First-principles data

In3Ga4AlAs8 (Pm, No. 6) | HSE06 | unit-cell parameter a: 6.792 Å | lattice parameter b: 4.117 Å | c-axis length: 14.27 Å | mass density: 5.200 g cm⁻³ | average nearest-neighbour interatomic distance: 2.491 Å | β angle of the conventional unit cell: 90.02 deg
La8Rh5Co (I-4, No. 82), Mn_Rh (site 1 of 2), 1 in 10 | HSE06 | spin polarization near E_F: -10.70 % | net spin magnetic moment per cell: 6.204 μ_B | largest local spin magnetic moment μ_spin: 4.555 μ_B
Li2ZnSiS4 (I-4, No. 82), (100) surface, 11.1 Å film | HSE06 | EA: 3.03 eV
Lu6In2S7O5 (P1, No. 1) | PBEsol | heat of formation: -2.15 eV per atom
Zn2Sn2AsSb3 (C2, No. 5) | PET-OMat-S (machine-learned potential) | bulk modulus K: 42 GPa
Na6AsBi (P-6m2, No. 187), (11-20) surface, 5.2 Å film | HISS | calculated VBM–CBM gap: 0.83 eV
Tc2P3 (C2/m), neutral Tc vacancy (6-fold site), 30-atom cell | HSE06 | electronic DOS in a window of about ±0.4 eV centered on the Fermi energy: 0.236 states/eV per atom
La4Pt3Au (Pmm2, No. 25), neutral Au_i, 32-atom cell | HSE06 | electronic DOS in a window of about ±0.4 eV centered on the Fermi energy: 0.605 states/eV per atom
HfTiNi2SiGe (Cm, No. 8) | LDA (remark: doubtful: it includes the strain energy of another functional's geometry) | heat of formation: -0.81 eV per atom
In3Al2N5 (R-3m, No. 166), neutral V_In (site 1 of 2), 40-atom cell | r2SCAN | average outward movement of the atoms coordinating the defect site: 0.100 Å | maximum host-atom displacement: 0.121 Å
TaMo6 (I4/mmm, No. 139), (100) surface, 7.9 Å film | SevenNet-0 (machine-learned potential) | surface energy: 3.05 J/m²
IrZn8 (I4/mmm, No. 139), (100) surface, 8.1 Å film | HISS (remark: doubtful: it includes the strain energy of another functional's geometry) | surface energy: 0.98 J/m²
NbMo (Fd-3m, No. 227) | PET-OMat-S (machine-learned potential) | bulk modulus K: 211 GPa
Rb3RhH6 (Fm-3m), (110) surface, 6.1 Å film | HISS | calculated VBM–CBM gap: 3.50 eV
8H-silicon carbide (P63mc, No. 186), Zn_Si (site 4 of 4), 3.12% Zn | PBEsol (remark: doubtful: the moment doesn't fit the electron count, so bands are partly filled on this k-mesh) | net spin magnetic moment per cell: 0.505 μ_B | largest local spin magnetic moment μ_spin: 0.049 μ_B
Sc6RuBi2 (P-62m, No. 189), neutral V_Bi, 27-atom cell, from the pure elements | LDA (remark: doubtful: it includes the strain energy of another functional's geometry) | energy of formation: 3.67 eV